* wurtzite AlN with Mg on 8.33% of the cation sites and Si on 8.33% of the cation sites, stress-free, one quasi-random Al40Mg4Si4N48 cell: r2SCAN basal-plane static dielectric constant at fixed strain 7.96, static dielectric constant along c at fixed strain 9.34
* γ-TiAl(110) slab with one W-for-Al substitution in the top atomic layer of its Al-terminated surface, orientation given in four-atom-cell notation: RPBE on rescaled rev-vdW-DF2 geometries (remark: the same calculation in rev-vdW-DF2 missed its lab check on pure metals) E_f(W_Al) with respect to solid W and Al 1.90 eV, segregation energy relative to the equivalent site 5.5 Å below the surface (negative if this site is favored) 1.00 eV
* hydroxylated monoclinic ZrO2(-111), with 4.5 bridging OH per nm², reaction O-H* + HfCp(OMe)3 → O-Hf(OMe)3* + CpH (HfCp(OMe)3 = (cyclopentadienyl)trimethoxohafnium), 1.33 nm² cell, gas at 10 Pa: transition-state theory on r2SCAN+rVV10 (remark: this method missed its lab check on sticking probabilities; includes a rearrangement of the surface) Arrhenius activation energy for reaction from the adsorbed state (250 °C) 0.75 eV, base-10 logarithm of the Arrhenius A factor for reaction from the adsorbed precursor state in s⁻¹ at 250 °C 14.3, log10 of the first-order rate constant for reaction of the adsorbed species, in s⁻¹, at 250 °C 7.1
* α-quartz SiO2, defect pair of arsenic replacing silicon and boron replacing silicon, charge 0, atom: O with 1 As at 1.64 Å and 1 B at 1.71 Å, 1.6 Å from the defect: PBEsol ΔSCF on r2SCAN geometries (remark: such values missed their lab check) O 1s core-level binding energy shift from the defect-free crystal -0.25 eV
* surface-bound SiH2CH3 on silicon-terminated C54-TiSi2(111): rev-vdW-DF2 shortest bond between an Si atom of the adsorbate and an Si atom of the surface 2.31 angstrom, shortest Si–Ti bond length between adsorbate and surface 2.87 angstrom, shortest H–Ti bond length between adsorbate and surface 1.97 angstrom, d_C–H of the adsorbed species 1.10 angstrom, d_C–Si of the adsorbed species 1.87 angstrom, length of the longest Si-H bond within the adsorbed species 1.57 angstrom
* missing N atom near the interface of an Al2O3 film on GaN(0001), 6.2 Å into GaN from interface 2, N-polarity (000-1) face of GaN touching Al2O3, 4 bonds to Ga: HISS (remark: one site in one model; shallow levels aren't counted) preferred charge state in the p-type limit (Fermi level at the GaN VBM) 3 e, favored charge state under n-type-limit conditions, E_F = E_C of GaN -1 e
* isolated neutral Be–B atom pair, ΔE = E_pair − ΣE_atom, lowest electronic state identified: scalar-relativistic r2SCAN (remark: not checked against measurements) interatomic potential at 0.05 Å 4340.3 eV, interatomic potential at 0.07 Å 2807.8 eV, interatomic potential at 0.1 Å 1721.0 eV, interatomic potential at 0.125 Å 1245.1 eV, interatomic potential at 0.15 Å 942.6 eV, interatomic potential at 0.2 Å 584.1 eV
* gaseous SbOCl2, name: dichlorooxoantimony: binary-encounter-Bethe (BEB) theory on Hartree-Fock orbitals with an ωB97M-V threshold (remark: not checked against measurements) total electron-impact ionization cross section Q_ion(100 eV) 10.5 Å², total electron-impact ionization cross section Q_ion(200 eV) 8.22 Å², total electron-impact ionization cross section Q_ion(500 eV) 4.77 Å², total electron-impact ionization cross section Q_ion(1000 eV) 2.88 Å²
* Si0.75Ge0.25(001)-(2×1) with H background coverage around the reaction site, fully strained to Si (−1.0%), reaction Si2H6(g) → SiH3* + SiH3* (dissociative adsorption; SiH3 goes to the Si atom and SiH3 to the Ge atom) at the two atoms of one dimer (bare Si and bare Ge), surface supercell of 2.36 nm²: r2SCAN+rVV10 (remark: not checked against measurements; one random arrangement of the alloy) binding energy before reaction (negative if bound) -0.49 eV, reaction energy from separated reactants to product -2.39 eV
* Al7BN8 (space group Cm, monoclinic), tantalum replacing boron, chemically ordered alloy: r2SCAN shortest Ta–N bond length, q = -1 2.14 angstrom, off-center distance of the Ta dopant, charge state -1 0.34 angstrom
* gas-phase dissociative ionization e⁻ + HfMeF → HfF + CH3⁺ + 2 e⁻: ωB97M-V//ωB97X-D3(BJ) (remark: not checked against measurements; the spin-orbit correction may lower a closed shell slightly too much) 0 K thermochemical limit for the reaction 12.65 eV
* surface reaction MoO2Cl2(ads) + Zn(ads) → MoO2Cl(ads) + ZnCl(ads) on Mo(110): RPBE//rev-vdW-DF2 (remark: this method puts whole depositions too far uphill) reaction energy with each species adsorbed separately 0.04 eV
* gaseous Ni(OH)(acac)⁺, doublet, cation of: (acetylacetonato)(hydroxo)nickel: ωB97X-D3(BJ) (remark: a ground state's spin is unsure) zero point energy (ZPE) 3.383 eV
* gas-phase reaction RuHF4 → RuF3 + HF: transition-state theory on PBE0-D3(BJ) (remark: not checked against measurements; a lower saddle may have been missed) base-10 logarithm of the high-pressure limiting rate constant (in s⁻¹) at 200 °C 6.5, base-10 logarithm of the high-pressure limiting rate constant (in s⁻¹) at 300 °C 7.8, base-10 logarithm of the high-pressure limiting rate constant (in s⁻¹) at 400 °C 8.7
* TaCl5 adsorbed on hydroxylated bixbyite Y2O3(111) with 3.1 × 10¹⁴ bridging OH per cm², coverage 0.52 per nm², reacted: split into TaCl4 (on O and Y) and Cl (on Y), 1 Ta-Cl bond opened: RPBE-D3//r2SCAN+rVV10 (remark: not checked against measurements; other products may be lower) E_ads for reactive adsorption from the gas phase (negative if exothermic) -4.13 eV
* otherwise H-covered GaN(0001), reaction Ga(CH3)3(g) + NH2* → NH(Ga(CH3)2)* + CH4(g) (exchange with a surface group; the two bonds swap partners) at a surface Ga atom, H on three top atoms in four, a neighbouring Ga bears H, 1.05 nm² cell: transition-state theory on r2SCAN+rVV10 (remark: not checked against measurements; other bonds change too; the surface rearranged as it relaxed) lg(r/s⁻¹) per free surface site, gas → TS, 1 Torr, 700 °C -1.0, lg(r/s⁻¹) per free surface site, gas → TS, 1 Torr, 900 °C -0.8, lg(r/s⁻¹) per free surface site, gas → TS, 1 Torr, 1100 °C -0.5
* low-density amorphous InGaZnO4 (mass density 5.24 g/cm³) containing an H_i defect: HISS (remark: a learned potential made the glass; not checked against measurements) s.d. across samples of the charge transition level (CTL) for +1/-1 (each charge at its own lowest-energy site, hydride-only data for charge -1) 0.16 eV
* the transition state of the gas-phase reaction HfCl4 + Si(OH)(CH3)(OSiH3)2 → Hf(OSi(CH3)(OSiH3)2)Cl3 + HCl, singlet path; second reactant: a molecular model of a silanol beside a methyl; surface modeled: a low-k organosilicate: ωB97X-D3(BJ) (remark: another of the model's groups binds in the highest saddle, which may lie too low) length of the breaking Hf–Cl bond 2.77 angstrom, Hf–Cl Mayer BO (bond being broken) 0.40, length of the breaking H–O bond 1.45 angstrom, H–O Mayer BO (bond being broken) 0.20, r_Hf–O (forming bond) 2.10 angstrom, Hf–O Mayer bond order (forming bond) 0.68
* pseudomorphic W on Mo(100): r2SCAN+rVV10 (remark: this method missed its lab check on wetting; the program warned about an electronic state; the slab's magnetism may be an artefact) incremental formation energy per atom of layer 1 vs. unstrained bulk metal (negative values indicate wetting) 0.50 eV, energy per atom to add ML 2, referenced to strain-free bulk metal 0.07 eV, energy per unit area to cover the bare substrate with one monolayer taken from the bulk metal 0.81 J/m², energy released per atom on forming the first monolayer from free gas-phase atoms (positive if exothermic) 7.85 eV, energy per film atom to move the first monolayer from on top of the substrate to just below its top layer -0.51 eV
* SiBr3I adsorbed on Si-terminated hexagonal MoSi2(10-11): rev-vdW-DF2 length of the longest Br-Si bond within the adsorbed species 2.22 angstrom, d_Si–I of the adsorbed species 2.46 angstrom
* D022 TiAl3 (space group I4/mmm, tetragonal), D0₂₂ phase: RPBE + Boltzmann transport (remark: the same calculation in r2SCAN missed its lab check) phonon-limited electrical resistivity along a at 295 K 10.5 μΩ-cm, electrical resistivity due to phonon scattering at 295 K, current along c 11.3 μΩ-cm, ρ_ph,avg at 295 K (average over directions) 10.8 μΩ-cm
* Si(100)-2×1 surface saturated with H–Si–Si–OH dimers, all oriented the same way within a row, C atom (in C4H8O; bonded to H, O and C, and to Si of the surface) of reacted butanal (inserted into a surface Si-Si bond), surface coverage 0.85 nm⁻²: HSE06 ΔSCF on r2SCAN+rVV10 geometries (remark: not checked against measurements; other products may be lower) core-level C 1s binding-energy shift (relative to C bonded to H, O and C in gaseous butanal) -3.71 eV
* zincblende AlAs (space group F-43m, cubic), cobalt replacing aluminum, μ_tot(q = 0) = 2 μB, μ_tot(q = -1) = 3 μB: HISS + one-dimensional multiphonon theory with HSE06 coupling (remark: from an extrapolated curve; near or past the s-wave limit, so it only shows fast capture; such values missed their lab check badly, and real capture can be far faster) hole capture cross section by direct multiphonon emission at 300 K for the defect in charge state -1 2e-13 cm²
* gaseous InH3(CO), name: carbonyltrihydridoindium: r2SCAN-D4//ωB97X-D3(BJ) (remark: not checked against measurements) IE_v 9.99 eV, adiabatic ionisation potential (AIP) for forming the cation as weakly bound fragments 9.18 eV, adiabatic electron affinity 0.86 eV, VDE (anion) 1.61 eV